First-principles data

## the gas-phase dissociation RhCp(CO)(N2) → Rh(CO)(N2) + Cp
ωB97M-V//ωB97X-D3(BJ) results
remark: not checked against measurements
bond dissociation energy (BDE) at 0 K: 3.07 eV

## O-site F in amorphous Ga-Zn mixed oxide ([Ga]:[Zn] = 1:5), on the site of a host O formerly bound to Zn (1.90 Å), Zn (1.95 Å), Zn (1.99 Å) and Zn (2.06 Å)
HISS results
remark: a learned potential made the glass; not checked against measurements; one site in one model; includes a lasting rearrangement of the glass
(+/-) level's depth below the conduction band minimum: -0.03 eV

## Ru(chd) adsorbed on Al-terminated RuAl(100) precovered with 9.3 Al per nm², 1.07 nm² cell, chd: 1,3-cyclohexadiene
optB88-vdW//rev-vdW-DF2 results
remark: the same calculation in rev-vdW-DF2 missed its lab check on clean surfaces
formation energy relative to Ru(s), CH4(g) and H2(g): 4.01 eV
adsorption energy relative to that on the clean surface (positive = destabilized): -1.31 eV

## niobium monophosphide (NbP) (I41md), unsupported (100) film with a thickness of 0.5 nm, made, 3-layer slab
PBEsol on rescaled r2SCAN geometries results
remark: functionals differ widely on its moments
largest atomic moment, m_max: 0.24 μ_B
lowest signed atom-resolved magnetic moment (positive along the largest moment): -0.01 μ_B
sum of local magnetic moments per 12-atom cell: 0.50 μ_B

## IGZO (ZnInGaO4) (R3m), substitutional Ca on the Zn site
DD-RSH-CAM results
remark: this charge state isn't settled
d_min(Ca–O), q = +2: 2.11 Å
distance of the Ca atom from the lattice site, charge +2: 0.56 Å
d_min(Ca–O), q = 0: 2.16 Å
distance of the Ca atom from the lattice site, charge 0: 0.01 Å

## amorphous SiO2 with 4.1 OH per nm², etch step (*O)2Si(OH)2 + H2O(g) → (*O)Si(OH)3 + *OH (H2O breaking the Si-O back bond, with a neighbouring group of the surface as the proton's relay), at a site where one Si atom starts bonded to O at 1.60, O at 1.63, O at 1.64, O at 1.64 Å, 1.45 nm² cell
RPBE//r2SCAN+rVV10 results
remark: r2SCAN+rVV10 missed its lab check on barriers; a higher saddle may lie on the way; one patch of a glass that a learned potential made; one site of one small amorphous model; the surface is metastable, as it has a lower form
intrinsic activation energy (relative to the adsorbed reactant): 2.42 eV
E_TS − E_separated reactants: 2.07 eV
reverse barrier: 1.81 eV

## gas-phase dissociation SnCl(NMe2) → SnCl + NMe2
CCSD(T)//ωB97X-D3(BJ) results
remark: not checked against measurements
bond dissociation energy (BDE) at 0 K: 2.88 eV

## gas-phase reaction Y(OiPr)3 + NH3 → Y(NH2)(OiPr)2 + iPrOH
ωB97M-V//PBE0-D3(BJ) results
remark: not checked against measurements
reaction enthalpy ΔH_r at T = 298 K: 79.6 kJ/mol
reaction Gibbs free energy at 298 K and 1 bar: 74 kJ/mol
reaction Gibbs free energy at 500 K and 1 bar: 67 kJ/mol
reaction Gibbs free energy at 700 K and 1 bar: 60 kJ/mol

## self-trapped holes (a peroxide at charge +2) in amorphous In-Zn oxide (In:Zn = 1:3), on atoms within a few Å of an O site at the top of the valence band, originally bonded to Zn at 1.93 Å, Zn at 1.96 Å, Zn at 1.97 Å, Zn at 2.01 Å, Fermi level at the conduction band minimum, against the perfect film
HSE results
remark: a learned potential made the glass; not checked against measurements, and a related check on crystals missed; one site in one model
formation energy of the defect in the +2 charge state: 2.84 eV

## wurtzite AlN (P63mc), Ge on Al's site next to O on N's site, in its lowest form at each charge
HSE results
remark: not checked against measurements
change in charged-state formation energy at E_F = VBM, q = -2, hydrostatic ΔV/V = -1.5%: 262 meV
change in charged-state formation energy at E_F = VBM, q = -2, hydrostatic ΔV/V = +1.5%: -264 meV
change in defect formation energy at -2% biaxial strain in the (001) plane for charge state -2, with the Fermi level at the VBM: 625 meV
change in defect formation energy at +2% biaxial strain in the (001) plane for charge state -2, with the Fermi level at the VBM: -786 meV
E_form(ε = -1%) − E_form(ε = 0), uniaxial σ ∥ [100], q = -2, E_F = E_V, lowest-energy orientation: 88 meV
E_form(ε = +1%) − E_form(ε = 0), uniaxial σ ∥ [100], q = -2, E_F = E_V, lowest-energy orientation: -161 meV

## diffusion of the Ni self-interstitial along the coincidence interface of Si-terminated NiSi2(111) with Ta-terminated WC-type TaN(0001), near-coincidence 7:12 cell, rotated through 10.9°, TaN layer under -1% and -1% in-plane strain
r²SCAN results
remark: this method missed its lab check; an idealized interface; a path might leave an antisite behind
barrier height for diffusive migration along [-101]: 1.58 eV
barrier height for diffusive migration along [1-21]: 1.58 eV
lowest-direction migration energy relative to bulk: -0.11 eV
migration barrier in the easiest direction minus the bulk's, plus the segregation energy: -1.91 eV

## Ir (Fm-3m), free-standing 0.44 nm thick (111) film, 2 atomic layers, 300 K, current along [10-1]
r²SCAN results
remark: not checked against measurements
width-normalized ballistic conductance: 12.3 G₀/nm
ballistic electrical conductance divided by cross-section area: 2.15 ×10¹⁵ S/m²
ballistic conductance per unit area relative to bulk: 1.07
σ/σ_bulk (same constant τ): 0.726